compound & space group & system & method & result \\
\hline
δ-Sb$_{2}$Te & - & biaxially strained by +3% in the (0001) plane, cell otherwise fixed & r²SCAN+D3(BJ) & density of states N(E) averaged over approximately E$_{F}$ ± 0.2 eV 0.049 states/eV per atom; elastic strain energy 18.28 meV per atom; average in-plane stress (σ$_{xx}$ + σ$_{yy}$)/2 (tensile > 0) 2.909 GPa \\
Si5C3 & R3m & +2% uniaxial strain along [0001], other dimensions held & HSE12s & density of states N(E) averaged over approximately E$_{F}$ ± 0.2 eV 0.156 states/eV per atom \\